First-principles data

Compound	Symmetry	Theory	Remark	Net moment [μB/atom]
ScMoB4	P6/mmm	r²SCAN	-	0.0
HfVO4	P2/c	r²SCAN	the magnetic order is undecided	0.0
Th2AsI2	R-3m, rhombohedral	rev-vdW-DF2	-	0.0
CsSb2F7	C2/c, monoclinic	r²SCAN	-	0.0